Relaxed structures from a DFT study of an adlayer of BH on Ir(100)

They can include metastable forms and reference structures, such as a clean host or a free molecule. Learned potentials proposed many of the starting structures, and made any amorphous part.

A slab (B9H9Ir80), relaxed in rev-vdW-DF2 with the first 48 atoms held:
98
Lattice="10.9144 0 0 0 10.9144 0 0 0 25" pbc="T T F"
Ir 0 0 6
Ir 2.729 0 6
Ir 5.457 0 6
Ir 8.186 0 6
Ir 0 2.729 6
Ir 2.729 2.729 6
Ir 5.457 2.729 6
Ir 8.186 2.729 6
Ir 0 5.457 6
Ir 2.729 5.457 6
Ir 5.457 5.457 6
Ir 8.186 5.457 6
Ir 0 8.186 6
Ir 2.729 8.186 6
Ir 5.457 8.186 6
Ir 8.186 8.186 6
Ir 1.364 1.364 7.929
Ir 4.093 1.364 7.929
Ir 6.822 1.364 7.929
Ir 9.55 1.364 7.929
Ir 1.364 4.093 7.929
Ir 4.093 4.093 7.929
Ir 6.822 4.093 7.929
Ir 9.55 4.093 7.929
Ir 1.364 6.822 7.929
Ir 4.093 6.822 7.929
Ir 6.822 6.822 7.929
Ir 9.55 6.822 7.929
Ir 1.364 9.55 7.929
Ir 4.093 9.55 7.929
Ir 6.822 9.55 7.929
Ir 9.55 9.55 7.929
Ir 0 0 9.859
Ir 2.729 0 9.859
Ir 5.457 0 9.859
Ir 8.186 0 9.859
Ir 0 2.729 9.859
Ir 2.729 2.729 9.859
Ir 5.457 2.729 9.859
Ir 8.186 2.729 9.859
Ir 0 5.457 9.859
Ir 2.729 5.457 9.859
Ir 5.457 5.457 9.859
Ir 8.186 5.457 9.859
Ir 0 8.186 9.859
Ir 2.729 8.186 9.859
Ir 5.457 8.186 9.859
Ir 8.186 8.186 9.859
Ir 9.559 1.355 11.743
Ir 1.363 4.099 11.741
Ir 6.823 4.091 11.727
Ir 6.816 9.551 11.741
Ir 1.354 1.385 11.828
Ir 4.085 1.351 11.757
Ir 6.828 1.375 11.825
Ir 4.104 4.083 11.828
Ir 9.539 4.086 11.825
Ir 1.356 6.803 11.806
Ir 4.082 6.833 11.769
Ir 6.831 6.81 11.828
Ir 9.564 6.83 11.757
Ir 1.367 9.548 11.781
Ir 4.111 9.559 11.806
Ir 9.529 9.561 11.828
Ir 8.175 0.005 13.711
Ir 10.889 0.025 13.652
Ir 2.73 2.734 13.708
Ir 5.464 2.728 13.709
Ir 8.184 2.73 13.713
Ir 10.91 2.74 13.711
Ir 5.46 5.454 13.702
Ir 8.186 5.451 13.709
Ir 0.003 8.154 13.693
Ir 8.18 8.185 13.709
Ir 2.76 10.912 13.693
Ir 0.014 5.471 13.773
Ir 2.713 5.475 13.764
Ir 2.741 8.174 13.751
Ir 5.44 8.201 13.764
Ir 5.444 10.901 13.773
B 4.096 1.44 14.839
B 9.549 1.366 14.803
B 1.362 4.024 14.844
B 6.826 4.088 14.809
B 9.474 6.818 14.839
B 6.891 9.552 14.845
B 4.177 6.737 14.885
B 1.36 6.908 14.916
B 4.006 9.554 14.916
H 4.082 1.446 16.048
H 9.556 1.359 16.016
H 6.827 4.088 16.021
H 9.468 6.833 16.048
H 1.358 4.01 16.053
H 4.168 6.747 16.089
H 1.349 6.891 16.116
H 4.023 9.566 16.116
H 6.904 9.557 16.053

A slab (B9H9Ir80), relaxed in rev-vdW-DF2 with the first 48 atoms held:
98
Lattice="10.9144 0 0 0 10.9144 0 0 0 25" pbc="T T F"
Ir 0 0 6
Ir 2.729 0 6
Ir 5.457 0 6
Ir 8.186 0 6
Ir 0 2.729 6
Ir 2.729 2.729 6
Ir 5.457 2.729 6
Ir 8.186 2.729 6
Ir 0 5.457 6
Ir 2.729 5.457 6
Ir 5.457 5.457 6
Ir 8.186 5.457 6
Ir 0 8.186 6
Ir 2.729 8.186 6
Ir 5.457 8.186 6
Ir 8.186 8.186 6
Ir 1.364 1.364 7.929
Ir 4.093 1.364 7.929
Ir 6.822 1.364 7.929
Ir 9.55 1.364 7.929
Ir 1.364 4.093 7.929
Ir 4.093 4.093 7.929
Ir 6.822 4.093 7.929
Ir 9.55 4.093 7.929
Ir 1.364 6.822 7.929
Ir 4.093 6.822 7.929
Ir 6.822 6.822 7.929
Ir 9.55 6.822 7.929
Ir 1.364 9.55 7.929
Ir 4.093 9.55 7.929
Ir 6.822 9.55 7.929
Ir 9.55 9.55 7.929
Ir 0 0 9.859
Ir 2.729 0 9.859
Ir 5.457 0 9.859
Ir 8.186 0 9.859
Ir 0 2.729 9.859
Ir 2.729 2.729 9.859
Ir 5.457 2.729 9.859
Ir 8.186 2.729 9.859
Ir 0 5.457 9.859
Ir 2.729 5.457 9.859
Ir 5.457 5.457 9.859
Ir 8.186 5.457 9.859
Ir 0 8.186 9.859
Ir 2.729 8.186 9.859
Ir 5.457 8.186 9.859
Ir 8.186 8.186 9.859
Ir 4.093 1.367 11.738
Ir 9.55 1.375 11.749
Ir 1.359 4.087 11.747
Ir 6.827 4.087 11.747
Ir 4.093 6.823 11.734
Ir 9.55 6.825 11.74
Ir 1.363 9.551 11.736
Ir 6.823 9.55 11.736
Ir 1.372 1.358 11.839
Ir 6.814 1.358 11.839
Ir 4.093 4.092 11.845
Ir 9.55 4.104 11.847
Ir 1.368 6.824 11.838
Ir 6.817 6.824 11.838
Ir 4.093 9.55 11.843
Ir 9.55 9.551 11.838
Ir 2.73 0.001 13.717
Ir 5.455 0.002 13.717
Ir 2.723 2.733 13.718
Ir 5.462 2.733 13.718
Ir 0.005 5.477 13.708
Ir 2.729 5.46 13.714
Ir 5.457 5.46 13.713
Ir 8.181 5.477 13.708
Ir 0.003 8.189 13.715
Ir 2.729 8.188 13.716
Ir 5.457 8.189 13.716
Ir 8.184 8.188 13.715
Ir 0.018 10.894 13.706
Ir 8.168 10.893 13.706
Ir 0.001 2.762 13.774
Ir 8.184 2.761 13.773
B 9.55 1.272 14.738
B 4.093 1.363 14.81
B 1.391 4.111 14.848
B 6.795 4.111 14.849
B 4.092 6.826 14.799
B 9.55 6.827 14.814
B 1.371 9.549 14.825
B 6.814 9.548 14.825
B 9.551 2.807 15.478
H 4.093 1.365 16.022
H 9.55 1.522 16.017
H 4.093 6.822 16.012
H 9.551 6.82 16.026
H 1.393 9.527 16.036
H 6.792 9.527 16.036
H 1.439 4.192 16.054
H 6.747 4.191 16.054
H 9.55 3.473 16.463

A slab (B9H9Ir80), relaxed in rev-vdW-DF2 with the first 48 atoms held:
98
Lattice="10.9144 0 0 0 10.9144 0 0 0 25" pbc="T T F"
Ir 0 0 6
Ir 2.729 0 6
Ir 5.457 0 6
Ir 8.186 0 6
Ir 0 2.729 6
Ir 2.729 2.729 6
Ir 5.457 2.729 6
Ir 8.186 2.729 6
Ir 0 5.457 6
Ir 2.729 5.457 6
Ir 5.457 5.457 6
Ir 8.186 5.457 6
Ir 0 8.186 6
Ir 2.729 8.186 6
Ir 5.457 8.186 6
Ir 8.186 8.186 6
Ir 1.364 1.364 7.929
Ir 4.093 1.364 7.929
Ir 6.822 1.364 7.929
Ir 9.55 1.364 7.929
Ir 1.364 4.093 7.929
Ir 4.093 4.093 7.929
Ir 6.822 4.093 7.929
Ir 9.55 4.093 7.929
Ir 1.364 6.822 7.929
Ir 4.093 6.822 7.929
Ir 6.822 6.822 7.929
Ir 9.55 6.822 7.929
Ir 1.364 9.55 7.929
Ir 4.093 9.55 7.929
Ir 6.822 9.55 7.929
Ir 9.55 9.55 7.929
Ir 0 0 9.859
Ir 2.729 0 9.859
Ir 5.457 0 9.859
Ir 8.186 0 9.859
Ir 0 2.729 9.859
Ir 2.729 2.729 9.859
Ir 5.457 2.729 9.859
Ir 8.186 2.729 9.859
Ir 0 5.457 9.859
Ir 2.729 5.457 9.859
Ir 5.457 5.457 9.859
Ir 8.186 5.457 9.859
Ir 0 8.186 9.859
Ir 2.729 8.186 9.859
Ir 5.457 8.186 9.859
Ir 8.186 8.186 9.859
Ir 4.093 4.093 11.729
Ir 9.55 4.093 11.727
Ir 1.356 1.352 11.76
Ir 4.093 1.383 11.818
Ir 6.83 1.352 11.76
Ir 9.55 1.393 11.812
Ir 1.367 4.093 11.838
Ir 6.819 4.093 11.838
Ir 1.356 6.834 11.76
Ir 4.093 6.803 11.818
Ir 6.83 6.834 11.76
Ir 9.55 6.792 11.812
Ir 1.375 9.55 11.823
Ir 4.093 9.55 11.754
Ir 6.811 9.55 11.823
Ir 9.55 9.55 11.78
Ir 0.029 0.005 13.696
Ir 8.157 0.005 13.696
Ir 2.735 2.727 13.711
Ir 5.451 2.727 13.711
Ir 8.192 2.729 13.712
Ir 10.908 2.729 13.712
Ir 2.736 5.459 13.711
Ir 5.451 5.459 13.711
Ir 8.192 5.457 13.712
Ir 10.908 5.457 13.712
Ir 0.029 8.181 13.696
Ir 8.157 8.181 13.696
Ir 2.721 8.195 13.773
Ir 5.465 8.195 13.773
Ir 2.721 10.905 13.773
Ir 5.465 10.905 13.773
B 1.363 1.443 14.842
B 6.823 1.443 14.842
B 4.093 4.093 14.809
B 9.55 4.093 14.812
B 1.363 6.743 14.842
B 6.823 6.743 14.842
B 1.264 9.55 14.907
B 4.093 9.55 14.887
B 6.922 9.55 14.908
H 4.094 4.093 16.021
H 9.55 4.093 16.024
H 1.352 1.447 16.05
H 6.835 1.447 16.05
H 1.352 6.739 16.05
H 6.835 6.739 16.05
H 1.276 9.55 16.107
H 4.093 9.55 16.092
H 6.91 9.55 16.107

A slab (B12H12Ir80), relaxed in rev-vdW-DF2 with the first 48 atoms held:
104
Lattice="10.9144 0 0 0 10.9144 0 0 0 25" pbc="T T F"
Ir 0 0 6
Ir 2.729 0 6
Ir 5.457 0 6
Ir 8.186 0 6
Ir 0 2.729 6
Ir 2.729 2.729 6
Ir 5.457 2.729 6
Ir 8.186 2.729 6
Ir 0 5.457 6
Ir 2.729 5.457 6
Ir 5.457 5.457 6
Ir 8.186 5.457 6
Ir 0 8.186 6
Ir 2.729 8.186 6
Ir 5.457 8.186 6
Ir 8.186 8.186 6
Ir 1.364 1.364 7.929
Ir 4.093 1.364 7.929
Ir 6.822 1.364 7.929
Ir 9.55 1.364 7.929
Ir 1.364 4.093 7.929
Ir 4.093 4.093 7.929
Ir 6.822 4.093 7.929
Ir 9.55 4.093 7.929
Ir 1.364 6.822 7.929
Ir 4.093 6.822 7.929
Ir 6.822 6.822 7.929
Ir 9.55 6.822 7.929
Ir 1.364 9.55 7.929
Ir 4.093 9.55 7.929
Ir 6.822 9.55 7.929
Ir 9.55 9.55 7.929
Ir 0 0 9.859
Ir 2.729 0 9.859
Ir 5.457 0 9.859
Ir 8.186 0 9.859
Ir 0 2.729 9.859
Ir 2.729 2.729 9.859
Ir 5.457 2.729 9.859
Ir 8.186 2.729 9.859
Ir 0 5.457 9.859
Ir 2.729 5.457 9.859
Ir 5.457 5.457 9.859
Ir 8.186 5.457 9.859
Ir 0 8.186 9.859
Ir 2.729 8.186 9.859
Ir 5.457 8.186 9.859
Ir 8.186 8.186 9.859
Ir 4.099 1.359 11.747
Ir 9.544 1.37 11.747
Ir 1.358 4.099 11.747
Ir 6.827 4.087 11.747
Ir 4.087 6.827 11.747
Ir 9.556 6.816 11.747
Ir 1.37 9.544 11.747
Ir 6.816 9.556 11.747
Ir 1.364 1.364 11.815
Ir 6.821 1.364 11.799
Ir 4.093 4.093 11.815
Ir 9.55 4.093 11.799
Ir 1.364 6.822 11.799
Ir 6.821 6.822 11.815
Ir 4.093 9.55 11.799
Ir 9.55 9.55 11.815
Ir 0 0 13.688
Ir 8.165 0.021 13.741
Ir 2.729 2.729 13.688
Ir 5.478 2.708 13.741
Ir 10.893 2.75 13.741
Ir 8.207 5.436 13.741
Ir 2.708 5.478 13.741
Ir 5.457 5.457 13.688
Ir 0.021 8.165 13.741
Ir 5.436 8.207 13.741
Ir 8.186 8.186 13.688
Ir 2.749 10.894 13.741
Ir 5.457 0 13.826
Ir 8.186 2.729 13.826
Ir 0 5.457 13.826
Ir 2.728 8.186 13.826
B 9.632 1.282 14.886
B 4.011 1.446 14.886
B 1.446 4.011 14.886
B 6.739 4.175 14.886
B 4.175 6.739 14.886
B 9.468 6.904 14.886
B 6.903 9.468 14.886
B 1.282 9.632 14.886
B 6.821 1.365 14.959
B 9.55 4.093 14.959
B 1.364 6.822 14.959
B 4.093 9.55 14.959
H 9.635 1.279 16.09
H 4.007 1.45 16.091
H 1.45 4.008 16.09
H 6.736 4.178 16.091
H 4.178 6.736 16.09
H 9.465 6.907 16.091
H 6.907 9.465 16.09
H 1.279 9.636 16.091
H 6.822 1.364 16.155
H 9.55 4.093 16.155
H 1.364 6.821 16.155
H 4.093 9.55 16.155

A slab (B12H12Ir80), relaxed in rev-vdW-DF2 with the first 48 atoms held:
104
Lattice="10.9144 0 0 0 10.9144 0 0 0 25" pbc="T T F"
Ir 0 0 6
Ir 2.729 0 6
Ir 5.457 0 6
Ir 8.186 0 6
Ir 0 2.729 6
Ir 2.729 2.729 6
Ir 5.457 2.729 6
Ir 8.186 2.729 6
Ir 0 5.457 6
Ir 2.729 5.457 6
Ir 5.457 5.457 6
Ir 8.186 5.457 6
Ir 0 8.186 6
Ir 2.729 8.186 6
Ir 5.457 8.186 6
Ir 8.186 8.186 6
Ir 1.364 1.364 7.929
Ir 4.093 1.364 7.929
Ir 6.822 1.364 7.929
Ir 9.55 1.364 7.929
Ir 1.364 4.093 7.929
Ir 4.093 4.093 7.929
Ir 6.822 4.093 7.929
Ir 9.55 4.093 7.929
Ir 1.364 6.822 7.929
Ir 4.093 6.822 7.929
Ir 6.822 6.822 7.929
Ir 9.55 6.822 7.929
Ir 1.364 9.55 7.929
Ir 4.093 9.55 7.929
Ir 6.822 9.55 7.929
Ir 9.55 9.55 7.929
Ir 0 0 9.859
Ir 2.729 0 9.859
Ir 5.457 0 9.859
Ir 8.186 0 9.859
Ir 0 2.729 9.859
Ir 2.729 2.729 9.859
Ir 5.457 2.729 9.859
Ir 8.186 2.729 9.859
Ir 0 5.457 9.859
Ir 2.729 5.457 9.859
Ir 5.457 5.457 9.859
Ir 8.186 5.457 9.859
Ir 0 8.186 9.859
Ir 2.729 8.186 9.859
Ir 5.457 8.186 9.859
Ir 8.186 8.186 9.859
Ir 1.364 4.093 11.744
Ir 1.375 9.55 11.729
Ir 6.829 1.345 11.773
Ir 1.354 1.354 11.799
Ir 4.109 1.373 11.774
Ir 9.533 1.379 11.763
Ir 4.061 4.093 11.791
Ir 6.82 4.093 11.784
Ir 9.578 4.093 11.79
Ir 1.354 6.832 11.799
Ir 4.109 6.813 11.774
Ir 6.829 6.841 11.773
Ir 9.533 6.806 11.763
Ir 4.078 9.55 11.798
Ir 6.817 9.55 11.758
Ir 9.573 9.55 11.815
Ir 0.009 0 13.692
Ir 8.167 0.017 13.744
Ir 2.739 2.742 13.745
Ir 5.442 2.712 13.736
Ir 8.196 2.713 13.741
Ir 2.738 5.444 13.745
Ir 5.442 5.474 13.736
Ir 8.196 5.473 13.741
Ir 0.01 8.186 13.692
Ir 2.745 8.203 13.741
Ir 8.167 8.169 13.743
Ir 2.745 10.898 13.741
Ir 5.462 -0.001 13.82
Ir 10.899 2.743 13.753
Ir 10.899 5.443 13.753
Ir 5.462 8.187 13.82
B 9.639 1.276 14.879
B 4 1.363 14.924
B 6.819 1.456 14.925
B 1.363 4.093 14.881
B 4.188 4.093 14.918
B 9.458 4.093 14.912
B 6.819 6.73 14.926
B 4 6.824 14.924
B 9.639 6.91 14.879
B 1.286 9.55 14.852
B 6.91 9.55 14.93
B 4.088 9.55 14.957
H 9.626 1.29 16.082
H 4.021 1.376 16.124
H 6.833 1.437 16.125
H 1.361 4.093 16.085
H 4.147 4.093 16.116
H 9.487 4.093 16.112
H 6.833 6.749 16.125
H 4.021 6.81 16.124
H 9.626 6.895 16.082
H 1.283 9.55 16.059
H 6.912 9.55 16.131
H 4.063 9.55 16.153

A slab (B12H12Ir80), relaxed in rev-vdW-DF2 with the first 48 atoms held:
104
Lattice="10.9144 0 0 0 10.9144 0 0 0 25" pbc="T T F"
Ir 0 0 6
Ir 2.729 0 6
Ir 5.457 0 6
Ir 8.186 0 6
Ir 0 2.729 6
Ir 2.729 2.729 6
Ir 5.457 2.729 6
Ir 8.186 2.729 6
Ir 0 5.457 6
Ir 2.729 5.457 6
Ir 5.457 5.457 6
Ir 8.186 5.457 6
Ir 0 8.186 6
Ir 2.729 8.186 6
Ir 5.457 8.186 6
Ir 8.186 8.186 6
Ir 1.364 1.364 7.929
Ir 4.093 1.364 7.929
Ir 6.822 1.364 7.929
Ir 9.55 1.364 7.929
Ir 1.364 4.093 7.929
Ir 4.093 4.093 7.929
Ir 6.822 4.093 7.929
Ir 9.55 4.093 7.929
Ir 1.364 6.822 7.929
Ir 4.093 6.822 7.929
Ir 6.822 6.822 7.929
Ir 9.55 6.822 7.929
Ir 1.364 9.55 7.929
Ir 4.093 9.55 7.929
Ir 6.822 9.55 7.929
Ir 9.55 9.55 7.929
Ir 0 0 9.859
Ir 2.729 0 9.859
Ir 5.457 0 9.859
Ir 8.186 0 9.859
Ir 0 2.729 9.859
Ir 2.729 2.729 9.859
Ir 5.457 2.729 9.859
Ir 8.186 2.729 9.859
Ir 0 5.457 9.859
Ir 2.729 5.457 9.859
Ir 5.457 5.457 9.859
Ir 8.186 5.457 9.859
Ir 0 8.186 9.859
Ir 2.729 8.186 9.859
Ir 5.457 8.186 9.859
Ir 8.186 8.186 9.859
Ir 4.087 1.359 11.747
Ir 9.556 1.37 11.747
Ir 6.831 4.093 11.731
Ir 4.087 6.827 11.747
Ir 9.556 6.816 11.747
Ir 6.812 9.55 11.731
Ir 1.365 1.364 11.799
Ir 6.821 1.364 11.815
Ir 1.361 4.093 11.759
Ir 4.117 4.093 11.816
Ir 9.536 4.093 11.797
Ir 1.364 6.822 11.799
Ir 6.822 6.821 11.814
Ir 1.367 9.55 11.76
Ir 4.107 9.55 11.797
Ir 9.526 9.55 11.816
Ir 0.017 0.02 13.737
Ir 8.178 0.002 13.694
Ir 2.711 2.71 13.736
Ir 5.465 2.726 13.694
Ir 8.208 2.745 13.748
Ir 8.207 5.44 13.749
Ir 2.71 5.477 13.737
Ir 5.465 5.46 13.695
Ir 0.018 8.167 13.737
Ir 5.436 8.204 13.748
Ir 8.178 8.183 13.694
Ir 5.435 10.898 13.749
Ir 0.003 2.732 13.817
Ir 0.002 5.455 13.817
Ir 2.727 8.189 13.817
Ir 2.725 10.913 13.817
B 6.75 4.093 14.84
B 6.894 9.55 14.841
B 9.464 1.281 14.885
B 4.178 1.445 14.884
B 1.456 4.092 14.933
B 4.178 6.74 14.883
B 9.465 6.902 14.885
B 1.272 9.55 14.933
B 1.365 1.363 14.959
B 9.552 4.093 14.959
B 1.364 6.821 14.959
B 4.093 9.55 14.959
H 6.74 4.093 16.049
H 6.901 9.55 16.049
H 9.46 1.279 16.09
H 4.183 1.45 16.089
H 1.452 4.093 16.133
H 4.184 6.736 16.088
H 9.461 6.906 16.09
H 1.277 9.55 16.134
H 1.364 1.365 16.156
H 9.526 4.093 16.155
H 1.364 6.821 16.155
H 4.119 9.55 16.155

A slab (B12H12Ir80), relaxed in rev-vdW-DF2 with the first 48 atoms held:
104
Lattice="10.9144 0 0 0 10.9144 0 0 0 25" pbc="T T F"
Ir 0 0 6
Ir 2.729 0 6
Ir 5.457 0 6
Ir 8.186 0 6
Ir 0 2.729 6
Ir 2.729 2.729 6
Ir 5.457 2.729 6
Ir 8.186 2.729 6
Ir 0 5.457 6
Ir 2.729 5.457 6
Ir 5.457 5.457 6
Ir 8.186 5.457 6
Ir 0 8.186 6
Ir 2.729 8.186 6
Ir 5.457 8.186 6
Ir 8.186 8.186 6
Ir 1.364 1.364 7.929
Ir 4.093 1.364 7.929
Ir 6.822 1.364 7.929
Ir 9.55 1.364 7.929
Ir 1.364 4.093 7.929
Ir 4.093 4.093 7.929
Ir 6.822 4.093 7.929
Ir 9.55 4.093 7.929
Ir 1.364 6.822 7.929
Ir 4.093 6.822 7.929
Ir 6.822 6.822 7.929
Ir 9.55 6.822 7.929
Ir 1.364 9.55 7.929
Ir 4.093 9.55 7.929
Ir 6.822 9.55 7.929
Ir 9.55 9.55 7.929
Ir 0 0 9.859
Ir 2.729 0 9.859
Ir 5.457 0 9.859
Ir 8.186 0 9.859
Ir 0 2.729 9.859
Ir 2.729 2.729 9.859
Ir 5.457 2.729 9.859
Ir 8.186 2.729 9.859
Ir 0 5.457 9.859
Ir 2.729 5.457 9.859
Ir 5.457 5.457 9.859
Ir 8.186 5.457 9.859
Ir 0 8.186 9.859
Ir 2.729 8.186 9.859
Ir 5.457 8.186 9.859
Ir 8.186 8.186 9.859
Ir 6.822 1.364 11.74
Ir 1.364 4.093 11.74
Ir 6.821 6.822 11.741
Ir 1.364 9.55 11.74
Ir 1.364 1.364 11.783
Ir 4.122 1.364 11.791
Ir 9.521 1.364 11.791
Ir 4.064 4.093 11.791
Ir 6.821 4.093 11.784
Ir 9.579 4.093 11.791
Ir 1.364 6.821 11.784
Ir 4.122 6.822 11.79
Ir 9.521 6.822 11.79
Ir 4.064 9.55 11.791
Ir 6.822 9.55 11.784
Ir 9.579 9.55 11.79
Ir 5.448 0.015 13.746
Ir 8.193 0.014 13.746
Ir 2.738 2.743 13.746
Ir 5.45 2.714 13.745
Ir 8.195 2.713 13.746
Ir 10.907 2.743 13.746
Ir 2.738 5.443 13.746
Ir 10.906 5.442 13.746
Ir 5.449 5.472 13.746
Ir 8.195 5.472 13.746
Ir 2.736 8.201 13.745
Ir 5.447 8.171 13.746
Ir 8.194 8.171 13.745
Ir 10.905 8.201 13.746
Ir 2.737 10.9 13.745
Ir 10.905 10.9 13.746
B 3.998 1.364 14.915
B 6.822 1.364 14.889
B 9.643 1.365 14.915
B 1.365 4.094 14.888
B 4.188 4.092 14.915
B 9.456 4.092 14.915
B 3.998 6.822 14.915
B 6.822 6.822 14.888
B 9.644 6.821 14.915
B 1.364 9.55 14.888
B 4.187 9.551 14.915
B 9.455 9.551 14.915
H 4.035 1.364 16.114
H 6.821 1.363 16.092
H 9.61 1.365 16.114
H 1.364 4.093 16.091
H 4.154 4.092 16.114
H 9.493 4.093 16.114
H 4.035 6.822 16.114
H 6.821 6.821 16.091
H 9.61 6.821 16.113
H 1.363 9.55 16.091
H 4.152 9.55 16.114
H 9.491 9.55 16.114

A slab (B16H16Ir80), relaxed in rev-vdW-DF2 with the first 48 atoms held:
112
Lattice="10.9144 0 0 0 10.9144 0 0 0 25" pbc="T T F"
Ir 0 0 6
Ir 2.729 0 6
Ir 5.457 0 6
Ir 8.186 0 6
Ir 0 2.729 6
Ir 2.729 2.729 6
Ir 5.457 2.729 6
Ir 8.186 2.729 6
Ir 0 5.457 6
Ir 2.729 5.457 6
Ir 5.457 5.457 6
Ir 8.186 5.457 6
Ir 0 8.186 6
Ir 2.729 8.186 6
Ir 5.457 8.186 6
Ir 8.186 8.186 6
Ir 1.364 1.364 7.929
Ir 4.093 1.364 7.929
Ir 6.822 1.364 7.929
Ir 9.55 1.364 7.929
Ir 1.364 4.093 7.929
Ir 4.093 4.093 7.929
Ir 6.822 4.093 7.929
Ir 9.55 4.093 7.929
Ir 1.364 6.822 7.929
Ir 4.093 6.822 7.929
Ir 6.822 6.822 7.929
Ir 9.55 6.822 7.929
Ir 1.364 9.55 7.929
Ir 4.093 9.55 7.929
Ir 6.822 9.55 7.929
Ir 9.55 9.55 7.929
Ir 0 0 9.859
Ir 2.729 0 9.859
Ir 5.457 0 9.859
Ir 8.186 0 9.859
Ir 0 2.729 9.859
Ir 2.729 2.729 9.859
Ir 5.457 2.729 9.859
Ir 8.186 2.729 9.859
Ir 0 5.457 9.859
Ir 2.729 5.457 9.859
Ir 5.457 5.457 9.859
Ir 8.186 5.457 9.859
Ir 0 8.186 9.859
Ir 2.729 8.186 9.859
Ir 5.457 8.186 9.859
Ir 8.186 8.186 9.859
Ir 1.364 1.365 11.765
Ir 4.093 1.365 11.765
Ir 6.821 1.364 11.765
Ir 9.55 1.364 11.765
Ir 1.364 4.093 11.765
Ir 4.093 4.093 11.765
Ir 6.821 4.093 11.765
Ir 9.55 4.093 11.765
Ir 1.364 6.822 11.765
Ir 4.093 6.822 11.765
Ir 6.822 6.822 11.764
Ir 9.55 6.822 11.765
Ir 1.364 9.55 11.765
Ir 4.093 9.55 11.764
Ir 6.821 9.55 11.764
Ir 9.55 9.55 11.765
Ir -0.001 0 13.79
Ir 2.728 0 13.79
Ir 5.456 0 13.79
Ir 8.185 0 13.79
Ir -0.001 2.729 13.79
Ir 2.728 2.729 13.79
Ir 5.457 2.729 13.79
Ir 8.185 2.729 13.79
Ir 0 5.457 13.79
Ir 2.729 5.457 13.79
Ir 5.457 5.457 13.79
Ir 8.186 5.457 13.79
Ir 0 8.186 13.79
Ir 2.728 8.186 13.79
Ir 5.457 8.186 13.79
Ir 8.186 8.186 13.79
B 1.367 1.364 14.973
B 4.093 1.364 14.974
B 6.82 1.365 14.974
B 9.549 1.364 14.973
B 1.363 4.094 14.973
B 4.094 4.093 14.973
B 6.822 4.093 14.974
B 9.55 4.093 14.974
B 1.365 6.822 14.974
B 4.092 6.822 14.974
B 6.822 6.822 14.973
B 9.549 6.822 14.974
B 1.364 9.55 14.973
B 4.093 9.55 14.974
B 6.821 9.55 14.973
B 9.55 9.55 14.974
H 1.365 1.365 16.169
H 4.092 1.365 16.17
H 6.82 1.365 16.17
H 9.55 1.365 16.17
H 1.363 4.093 16.169
H 4.092 4.093 16.17
H 6.821 4.093 16.17
H 9.55 4.093 16.17
H 1.364 6.821 16.17
H 4.092 6.822 16.17
H 6.821 6.822 16.17
H 9.55 6.822 16.17
H 1.363 9.551 16.17
H 4.093 9.55 16.17
H 6.821 9.55 16.17
H 9.55 9.551 16.17

A slab (B16H16Ir80), relaxed in rev-vdW-DF2 with the first 48 atoms held:
112
Lattice="10.9144 0 0 0 10.9144 0 0 0 25" pbc="T T F"
Ir 0 0 6
Ir 2.729 0 6
Ir 5.457 0 6
Ir 8.186 0 6
Ir 0 2.729 6
Ir 2.729 2.729 6
Ir 5.457 2.729 6
Ir 8.186 2.729 6
Ir 0 5.457 6
Ir 2.729 5.457 6
Ir 5.457 5.457 6
Ir 8.186 5.457 6
Ir 0 8.186 6
Ir 2.729 8.186 6
Ir 5.457 8.186 6
Ir 8.186 8.186 6
Ir 1.364 1.364 7.929
Ir 4.093 1.364 7.929
Ir 6.822 1.364 7.929
Ir 9.55 1.364 7.929
Ir 1.364 4.093 7.929
Ir 4.093 4.093 7.929
Ir 6.822 4.093 7.929
Ir 9.55 4.093 7.929
Ir 1.364 6.822 7.929
Ir 4.093 6.822 7.929
Ir 6.822 6.822 7.929
Ir 9.55 6.822 7.929
Ir 1.364 9.55 7.929
Ir 4.093 9.55 7.929
Ir 6.822 9.55 7.929
Ir 9.55 9.55 7.929
Ir 0 0 9.859
Ir 2.729 0 9.859
Ir 5.457 0 9.859
Ir 8.186 0 9.859
Ir 0 2.729 9.859
Ir 2.729 2.729 9.859
Ir 5.457 2.729 9.859
Ir 8.186 2.729 9.859
Ir 0 5.457 9.859
Ir 2.729 5.457 9.859
Ir 5.457 5.457 9.859
Ir 8.186 5.457 9.859
Ir 0 8.186 9.859
Ir 2.729 8.186 9.859
Ir 5.457 8.186 9.859
Ir 8.186 8.186 9.859
Ir 1.359 1.356 11.775
Ir 4.093 1.367 11.761
Ir 6.827 1.356 11.775
Ir 9.55 1.376 11.757
Ir 1.363 4.096 11.764
Ir 4.093 4.094 11.762
Ir 6.823 4.096 11.764
Ir 9.55 4.098 11.761
Ir 1.364 6.822 11.766
Ir 4.093 6.825 11.766
Ir 6.822 6.822 11.766
Ir 9.55 6.83 11.759
Ir 1.362 9.541 11.767
Ir 6.824 9.541 11.767
Ir 4.093 9.551 11.765
Ir 9.55 9.559 11.779
Ir 0.026 0.044 13.72
Ir 8.16 0.044 13.72
Ir 2.735 0 13.788
Ir 5.451 0 13.788
Ir -0.001 2.743 13.793
Ir 2.732 2.73 13.789
Ir 5.454 2.73 13.789
Ir 8.186 2.743 13.793
Ir 0.014 5.448 13.802
Ir 8.172 5.448 13.802
Ir 2.732 5.457 13.789
Ir 5.454 5.457 13.789
Ir 0.023 8.217 13.815
Ir 2.732 8.189 13.79
Ir 5.454 8.189 13.79
Ir 8.162 8.217 13.815
B 9.55 6.781 14.791
B 9.55 1.269 14.931
B 1.364 1.371 14.96
B 4.093 1.367 14.972
B 6.821 1.371 14.96
B 1.374 4.091 14.979
B 4.093 4.092 14.974
B 6.811 4.091 14.979
B 9.55 4.065 14.982
B 1.386 6.815 14.974
B 4.093 6.823 14.971
B 6.799 6.815 14.974
B 1.311 9.584 14.965
B 4.093 9.558 14.971
B 6.874 9.584 14.965
B 9.55 8.322 15.5
H 9.55 1.291 16.132
H 9.55 7.041 16.069
H 1.353 1.363 16.157
H 4.093 1.363 16.168
H 6.833 1.363 16.157
H 1.377 4.088 16.176
H 4.093 4.095 16.17
H 6.808 4.088 16.176
H 9.55 4.071 16.179
H 1.377 6.816 16.172
H 4.093 6.823 16.168
H 6.809 6.816 16.171
H 1.353 9.626 16.162
H 4.093 9.552 16.168
H 6.832 9.625 16.162
H 9.55 9.007 16.471
